First-principles data

formula; space group; system; theory; remark; result
cubic molybdenum; Im-3m; random substitution of molybdenum by gallium, concentration of 12.0 per 100 host sites; DFT-PBEsol; -; "typical distance from Ga to the nearest Ga 2.97 Å; typical distance from Ga to the nearest Mo 2.69 Å; typical distance from Mo to the nearest Mo 2.65 Å"
HfZrO4; Pc; interstitial N, net spin 0 μB at charge -1 and 1 μB at charge -2; DD-r2SCAN; "one charge is never the lowest (negative U); such values missed their lab check"; vertical photoionization energy (electron release from charge -2) 4.91 eV